Computed values

Fe13Ga3 in Amm2 by r2SCAN => mean ε2 of the transitions between bands from 800 to 2500 nm 40.5, mean absorption of a small sphere in water from 700 to 1350 nm 5.2 μm² per μm³, mean absorption of a small sphere in water from 400 to 700 nm 16.7 μm² per μm³
tetragonal LaSnO in No. 129 by r²SCAN+rVV10 => bulk modulus 70 GPa
orthorhombic Zn2SiO5 in No. 44 by r2SCAN => magnetic moment 0.00 μB/atom
rhombohedral LiGeF3 in No. 160 by r²SCAN+rVV10 => magnetic moment 0.00 μB/atom
Ba2HfS4 in I4/mmm by DD-r²SCANH with spin-orbit coupling => excess of the least direct gap over the band gap by DD-r2SCANH 0.09 eV
TlCrO3 in Pnma by r²SCAN+U => shear modulus 90 GPa, Young's modulus 234 GPa
hexagonal TiMoN2 in No. 194, temperature: 300 by r2SCAN (remark: without scattering by electrons; metallic, and in good metals electrons carry most of the heat; the lattice part leaves out scattering by electrons, so may be too high) => lattice thermal conductivity in its best direction at 300 K by the Boltzmann equation in r2SCAN 51.97 W/(m K), mean lattice thermal conductivity with one isotope of each element at 300 K by the Boltzmann equation in r2SCAN 50.58 W/(m K), lattice thermal conductivity along a at 300 K by the Boltzmann equation in r2SCAN 51.97 W/(m K), lattice thermal conductivity along b at 300 K by the Boltzmann equation in r2SCAN 51.97 W/(m K), lattice thermal conductivity along c at 300 K by the Boltzmann equation in r2SCAN 33.77 W/(m K)
SrCoAl4 in Pmma by r2SCAN => density 3.75 g/cm³, energy above competing phases 26 meV/atom, cohesive energy 3.84 eV/atom, states at Fermi level 0.36 per eV per atom
sodalite-type Sr4Al6O12Se by r2SCAN => magnetic moment 0.00 μB/atom
monoclinic Sc2GeTe4 in No. 12, temperature: 300 by Boltzmann equation in the hybrid HSE06 => mean lattice thermal conductivity at 300 K by the Boltzmann equation in HSE06 1.08 W/(m K), lattice thermal conductivity in HSE06 at 300 K in the worst direction 0.77 W/(m K), ratio of the best direction's lattice thermal conductivity to the worst's at 300 K by the Boltzmann equation in HSE06 1.88, mean width of the phonons, as a share of their frequency, at 300 K by the Boltzmann equation in HSE06 6.15 %, share of the lattice thermal conductivity that is tunnelling between modes at 300 K by the Boltzmann equation in HSE06 18.71 %
orthorhombic Li2CrO4 in No. 31 by r2SCAN => density 2.46 g/cm³, energy above competing phases 20 meV/atom, cohesive energy 4.69 eV/atom [experiment: Li2CrO4 (phenacite structure, R-3): density 2.426 g/cm³]
rhombohedral TlFeF6 in No. 148 by HSE06 => calculated least direct gap 4.42 eV, density 5.06 g/cm³, energy above competing phases 9 meV/atom
V2SiO4 in Fd-3m by Boltzmann equation in r²SCAN+U => mean width of the phonons, as a share of their frequency, in r2SCAN+U at 300 K 0.6 %
monoclinic ScSbS3 in No. 11 by r²SCAN+rVV10 => volume 23.2 Å³/atom
orthorhombic BaZn2Si2O7 in No. 63 by strained cells' levels (r²SCAN, without spin-orbit coupling) => holes' deformation potential 0.8 eV
TcCo2Ga4 in P4/mmm by r²SCAN+DMFT at 600 K with a fixed double counting (remark: with mostly assumed scattering) => paramagnet's electronic thermal conductivity at 600 K by DMFT 32.3 W/(m K)